First-principles data

AlAcN2 (space group #14), (001) surface plane by r2SCAN+rVV10 → surface energy γ 1.40 J/m2
LiPt (space group P-6m2), (0001) surface, another cut by DFT-PBE → surface energy γ 1.38 J/m2
ZrCaTe (space group #139), (001) surface plane by r2SCAN+rVV10 → surface energy γ 0.57 J/m2
Sn3Ir3La2Ca (space group #38), (011) surface plane by DFT-PBE → surface energy γ 1.01 J/m2
HfOs (space group Pm-3m), (100) surface by DFT-PBE → surface energy γ 2.74 J/m2
marcasite-type OsP2 (space group #58), (010) surface plane by DFT (r2SCAN) → surface energy γ 2.01 J/m2
Th2CTeSe (space group #156), (11-21) surface plane by r2SCAN+D4 → surface energy γ 0.20 J/m2
Au4Cu4Cs (space group #123), (001) surface plane by DFT-PBE → surface energy γ 0.20 J/m2
GaAcGe (space group #194), (10-12) surface plane by DFT (r2SCAN) → surface energy γ 0.68 J/m2
Th2Ge2Sb (space group #139), (001) surface plane by r2SCAN+rVV10 → surface energy γ 0.69 J/m2
CuAc2Si2 (space group #63), (010) surface plane by DFT (r2SCAN) → surface energy γ 0.50 J/m2
CaGaSiH (space group P3m1), (0001) surface by r2SCAN+rVV10 (remark: may be polar) → surface energy γ 0.79 J/m2